Simulation summary

## lanthanum ruthenium boride (LaRu$_3$B$_2$) (P6/mmm)
DFT-LDA results
remark: doubtful: it includes the strain energy of another functional's geometry
E$_f$: -0.41 eV atom⁻¹